[HSE06 hybrid DFT] Ir1 Pd1 Zr6 in No. 139, in the unit cell of Ti6IrPd: electronic DOS in a window of about ±0.2 eV centered on the Fermi energy = 0.524 states/eV per atom